Compound  Case  Method  Remark  Result
gaseous SnHI  name: hydridoiodotin  G0W0@ωB97X-D3(BJ)//ωB97X-D3(BJ)  not checked against measurements  IE of occupied level 2, numbered from the top with degenerate levels merged 9.9 eV; IE of occupied level 3, numbered from the top with degenerate levels merged 11.1 eV; IE of occupied level 4, numbered from the top with degenerate levels merged 15.5 eV; IE of occupied level 5, numbered from the top with degenerate levels merged 20.9 eV
gaseous PbI2  name: lead diiodide  G0W0@ωB97X-D3(BJ)//ωB97X-D3(BJ)  not checked against measurements  IE of occupied level 2, numbered from the top with degenerate levels merged 9.5 eV; IE of occupied level 3, numbered from the top with degenerate levels merged 10.0 eV; IE of occupied level 4, numbered from the top with degenerate levels merged 10.4 eV; IE of occupied level 5, numbered from the top with degenerate levels merged 10.9 eV; IE of occupied level 6, numbered from the top with degenerate levels merged 16.2 eV; IE of occupied level 7, numbered from the top with degenerate levels merged 20.5 eV
gaseous Li(allyl)  name: (allyl)lithium  G0W0@ωB97X-D3(BJ)//ωB97X-D3(BJ)  not checked against measurements  IE of occupied level 2, numbered from the top with degenerate levels merged 10.7 eV; IE of occupied level 3, numbered from the top with degenerate levels merged 12.2 eV; IE of occupied level 4, numbered from the top with degenerate levels merged 12.7 eV; IE of occupied level 5, numbered from the top with degenerate levels merged 14.0 eV; IE of occupied level 6, numbered from the top with degenerate levels merged 15.4 eV; IE of occupied level 7, numbered from the top with degenerate levels merged 17.8 eV
gaseous InCl2(dmp)  name: dichloro(3-dimethylaminopropyl)indium  G0W0@ωB97X-D3(BJ)//ωB97X-D3(BJ)  not checked against measurements  IE of occupied level 2, numbered from the top with degenerate levels merged 10.6 eV; IE of occupied level 3, numbered from the top with degenerate levels merged 10.6 eV; IE of occupied level 4, numbered from the top with degenerate levels merged 11.2 eV; IE of occupied level 5, numbered from the top with degenerate levels merged 11.4 eV; IE of occupied level 6, numbered from the top with degenerate levels merged 12.7 eV; IE of occupied level 7, numbered from the top with degenerate levels merged 12.8 eV
gaseous AlMe2I  name: iododimethylaluminium  G0W0@ωB97X-D3(BJ)//ωB97X-D3(BJ)  not checked against measurements  IE of occupied level 2, numbered from the top with degenerate levels merged 9.9 eV; IE of occupied level 3, numbered from the top with degenerate levels merged 10.7 eV; IE of occupied level 4, numbered from the top with degenerate levels merged 10.8 eV; IE of occupied level 5, numbered from the top with degenerate levels merged 13.6 eV; IE of occupied level 6, numbered from the top with degenerate levels merged 14.2 eV; IE of occupied level 7, numbered from the top with degenerate levels merged 14.4 eV